{"formula": "Y6Zn3HgIn2", "sg": "I4mm, no. 107", "xc": "PET-OMat-S (machine-learned potential)", "average volume per atom [Å3/atom]": 25}
{"formula": "gallium monoxide", "sg": "Immm, no. 71", "case": "under biaxial strain of +3% in the (001) plane", "xc": "DD-PBE0", "theoretical minimum direct band gap [eV]": 2.919}